formula & method & remark & result \\
\hline
rock-salt yttrium nitride & r²SCAN & - & incompressibility 170 GPa \\
CdZnTe2 (100) [zincblende (110)]/CaF2 (110) stack & r2SCAN+rVV10 & - & ideal work of separation 0.267 J/m^2; shortest nearest-neighbour distance across the interface 2.24 Å; potential step due to the interface dipole 1.14 eV \\
Ca3PN (100)/BaMg2Sb2 (10-11) stack & r2SCAN+rVV10 with HSE06 band edges & - & valence band offset (film relative to the substrate) 0.314 eV; conduction band offset (film relative to the substrate) 0.766 eV \\
NiAl (110)/AgAlTe2 (110) stack & r2SCAN+rVV10 & - & shortest nearest-neighbour distance across the interface 2.30 Å; potential step due to the interface dipole 0.480 eV \\
ZnSe (110)/Sr3GeO (100) stack & r2SCAN+rVV10 & - & ideal work of separation 1.31 J/m^2; shortest nearest-neighbour distance across the interface 2.25 Å; potential step due to the interface dipole 2.27 eV \\
I4/mmm TiAl3(101) on Imm2 SrSi6N8(100), fit 2 & r2SCAN+rVV10 & - & shortest nearest-neighbour distance across the interface 1.86 Å; potential step due to the interface dipole 0.0265 eV \\
SrMg (110)/tetragonal PbTiO3 (100) interface & r2SCAN+rVV10 with HSE06 band edges & this method failed a lab check: a barrier's change between two metals on one substrate & Schottky barrier height for electrons 0.201 eV; Schottky barrier height for holes 2.66 eV \\
AlP (110)/YSF (10-10) stack & r2SCAN+rVV10 & - & ideal work of separation 0.947 J/m^2; shortest nearest-neighbour distance across the interface 2.24 Å; potential step due to the interface dipole 0.124 eV \\